[MACE-MPA-0 (machine-learned potential)] Ru2RhAl3 (P-3m1): energy of mixing from RuAl and RhAl in the Pm-3m structure = -33.57 meV/atom